Simulation summary

Calculations on rhombohedral BiTlF6 (R-3, No. 148) ((10-10) biaxial strain, ε = -1.2%) with PBE0 yield a calculated smallest direct gap of 5.131 eV.

With HSEsol, we obtain for orthorhombic potassium nitrite (Amm2, No. 38) a calculated smallest direct gap of 4.147 eV and a hole eff. mass (directional harmonic avg.) of 3.142 m0.

With r2SCAN meta-GGA, we obtain for rhombohedral Bi4SeTe5 (R-3m, No. 166) (-0.8% axial strain in the [1-100] direction) a calculated smallest direct gap of 0.575 eV.

Calculations on trigonal Ga4Te3Se (P3m1, No. 156) with HISS+SOC yield a calculated smallest direct gap of 1.239 eV.